First-principles data

Compound  Symmetry  System  Method  Remark  Result
DyRbO2  R-3m  F incorporated on the O sublattice (F_{O})  HSE06 hybrid DFT  4f levels left out  (+/0) charge transition level above the VBM 5.04 eV; (+/0) charge transition level below the CBM 0.04 eV
TaAlO4  C2/m  N incorporated on the O sublattice (N_{O}), on the 4i (0.36, 0, 0.3) site  r2SCAN with HSE06 band edges  further charges may be stable  (0/-) charge transition level above the VBM 2.41 eV; (0/-) charge transition level below the CBM 3.33 eV
CsK2HoP2O8  P-3m1  F incorporated on the O sublattice (F_{O}), Wyckoff position 2d (1/3, 2/3, 0.92)  r2SCAN with HSE06 band edges  4f levels left out  (+/-) charge transition level above the VBM 4.36 eV; (+/-) charge transition level below the CBM 2.44 eV
LiSi2N3  Cmc21  vacancy on the N sublattice (V_{N}), Wyckoff position 4a (0, 0.23, 0.57)  HSE06 hybrid DFT  further charges may be stable  (3+/+) charge transition level above the VBM 0.27 eV; (3+/+) charge transition level below the CBM 6.24 eV; (+/0) charge transition level above the VBM 3.90 eV; (+/0) charge transition level below the CBM 2.61 eV; (0/-) charge transition level above the VBM 4.30 eV; (0/-) charge transition level below the CBM 2.20 eV
CuCaAs  P63/mmc  H in an interstitial position (H_{i})  HSE06 hybrid DFT  -  (0/-) charge transition level above the VBM 0.00 eV; (0/-) charge transition level below the CBM 0.52 eV
Mg2Si2As3P  C2  Eu on Mg's site  r2SCAN with HSE06 band edges  further charges may be stable  (+/0) charge transition level above the VBM 0.60 eV; (+/0) charge transition level below the CBM 1.23 eV
Ga4CdAs4S  R3m  antisite As on the S sublattice (As_{S})  r2SCAN with HSE06 band edges  -  (0/-) charge transition level above the VBM 0.04 eV; (0/-) charge transition level below the CBM 1.20 eV
orthorhombic perovskite AlScO3  -  Mg incorporated on the Sc sublattice (Mg_{Sc})  r2SCAN with HSE06 band edges  further charges may be stable  (0/-) charge transition level above the VBM 1.00 eV; (0/-) charge transition level below the CBM 5.58 eV